Computed values

InB2PAs2 [P3m1, #156] by DFT-r2SCAN => density 5.061 g/cm³, mean distance to the nearest neighbour 2.106 Å, lattice constant a 3.620 Å, lattice constant c 9.175 Å, mean distance from the In site to its 4 nearest neighbours 2.470 Å
FeCoB2 [P21/m, #11], biaxially strained by -1.6% in the (001) plane by PET-OMat-S (machine-learned potential) => energy relative to the unstrained cell 5.888 meV/atom, mean in-plane stress, positive in tension -7.565 GPa